Computed values

Formula  System  Method  Result
transition state of the gas-phase abstraction Ru(EtCp)(dmpd) + OH → Ru(CH3C(CH2)CHC(CH2)CH2)(EtCp) + H2O  doublet path; dmpd: 2,4-dimethylpentadienyl  ωB97X-D3(BJ)  magnitude of the imaginary frequency 1375 cm-1; Ru-O distance (additional bond between the two reactants) 2.06 Å; Ru-O Mayer bond order (additional bond between the two reactants) 0.51; total Hirshfeld charge on the first reactant's atoms 0.15 e; net spin population on the first reactant's atoms 0.95
transition state of the gas-phase reaction MoOCl4 + Si(OOH)(OSiH3)3 → MoO(OOSi(OSiH3)3)Cl3 + HCl  singlet path; second reactant: a molecular model of a hydroperoxide; surface modeled: silica  ωB97X-D3(BJ)  magnitude of the imaginary frequency 795 cm-1; total Hirshfeld charge on the first reactant's atoms 0.05 e
the transition state of the gas-phase ligand exchange Rh(Me-amd)(CO)2 + BH3 → RhH(CO)2 + BH2N(C(CH3)(NCH3))(CH3)  singlet path, step 2 of 2; Me-amd: N,N'-dimethylacetamidinate  ωB97X-D3(BJ)  magnitude of the imaginary frequency 123 cm-1; total Hirshfeld charge on the first reactant's atoms 0.15 e
transition state of the gas-phase silylation Nb(N(CH3)2)5 + SiH4 → Nb(N(CH3)2)4(SiH3) + HN(CH3)2  reaction path with 2S+1 = 1  ωB97X-D3(BJ)  magnitude of the imaginary frequency 1412 cm-1; Nb-H distance (additional bond between the two reactants) 2.07 Å; Nb-H Mayer bond order (additional bond between the two reactants) 0.21; total Hirshfeld charge on the first reactant's atoms 0.15 e
transition state of the gas-phase ligand exchange Cu(Me-amd) + Si2H6 → CuH + CH3NC(CH3)N(CH3)SiH2SiH3  singlet path; Me-amd: N,N'-dimethylacetamidinate  ωB97X-D3(BJ)  magnitude of the imaginary frequency 124 cm-1; Cu-Si distance (shorter additional bond between the two reactants) 2.34 Å; Cu-Si Mayer bond order (shorter additional bond between the two reactants) 0.45; Cu-Si distance (longer additional bond between the two reactants) 2.46 Å; Cu-Si Mayer bond order (longer additional bond between the two reactants) 0.32; Cu-H distance (additional bond between the two reactants) 1.71 Å
transition state of the gas-phase ligand exchange Ir(acac)(CO)2 + Si2H6 → IrH(CO)2 + CH3C(O)CHC(CH3)OSiH2SiH3  singlet path, step 2 of 2; acac: acetylacetonate  ωB97X-D3(BJ)  magnitude of the imaginary frequency 202 cm-1; Ir-Si distance (additional bond between the two reactants) 2.49 Å; Ir-Si Mayer bond order (additional bond between the two reactants) 0.67; total Hirshfeld charge on the first reactant's atoms 0.13 e
transition state of the gas-phase reaction RuO4 + SiH(OSiH3)3 → RuO2(OSi(OSiH3)3)(OH)  singlet path; second reactant: a molecular model of a hydride; surface modeled: silica  ωB97X-D3(BJ)  magnitude of the imaginary frequency 641 cm-1; total Hirshfeld charge on the first reactant's atoms -0.03 e
the transition state of the gas-phase reaction Hf(CH3)2Cp2 + Si(NH2)4 → Hf(NHSi(NH2)3)(CH3)Cp2 + CH4  singlet path; second reactant: a molecular model of an amino group; surface modeled: silicon nitride  ωB97X-D3(BJ)  magnitude of the imaginary frequency 1370 cm-1; Hf-H distance (additional bond between the two reactants) 2.14 Å; Hf-H Mayer bond order (additional bond between the two reactants) 0.21; total Hirshfeld charge on the first reactant's atoms 0.03 e
transition state of the gas-phase addition Nb((CH3)3CN)(N(CH3)2)3 + H2O → Nb((CH3)3CNH)(N(CH3)2)3(OH)  reaction path with 2S+1 = 1  ωB97X-D3(BJ)  magnitude of the imaginary frequency 1369 cm-1; Nb-H distance (additional bond between the two reactants) 2.14 Å; Nb-H Mayer bond order (additional bond between the two reactants) 0.15; total Hirshfeld charge on the first reactant's atoms 0.15 e
Ga(C$_{2}$H$_{5}$)$_{3}$ + SiH$_{4}$ → Ga(C$_{2}$H$_{5}$)$_{2}$(SiH$_{3}$) + C$_{2}$H$_{6}$ silylation transition state in the gas phase  reaction path with 2S+1 = 1  ωB97X-D3(BJ)  magnitude of the imaginary frequency 1388 cm-1; Ga-H distance (additional bond between the two reactants) 1.67 Å; Ga-H Mayer bond order (additional bond between the two reactants) 0.28; total Hirshfeld charge on the first reactant's atoms 0.04 e
transition state of the gas-phase protolysis SiH3N(CH3)2 + N2H4 → SiH2(N(CH3)2)(NHNH2) + H2  reaction path with 2S+1 = 1  ωB97X-D3(BJ)  magnitude of the imaginary frequency 1412 cm-1; Si-H distance (additional bond between the two reactants) 1.95 Å; Si-H Mayer bond order (additional bond between the two reactants) 0.15; total Hirshfeld charge on the first reactant's atoms -0.14 e
TaCl$_{5}$ + SiH$_{2}$Cl$_{2}$ → TaHCl$_{4}$ + SiHCl$_{3}$ ligand-exchange transition state in the gas phase  reaction path with 2S+1 = 1  ωB97X-D3(BJ)  magnitude of the imaginary frequency 71 cm-1; Ta-Si distance (additional bond between the two reactants) 3.20 Å; Ta-Si Mayer bond order (additional bond between the two reactants) 0.16; total Hirshfeld charge on the first reactant's atoms 0.09 e